First-principles data

Rb₂ZrBr₆ in Fm-3m, No. 225; r2SCANh; theoretical E_g (direct): 3.781 eV
SrCdSSe in R3m, No. 160; sX-LDA; theoretical E_g (direct): 2.308 eV
MgZn₂S₂Se in Imm2, No. 44; M11; theoretical E_g (direct): 8.032 eV
KNa2Au3SbP in R3m; HSE06; theoretical E_g (direct): 1.050 eV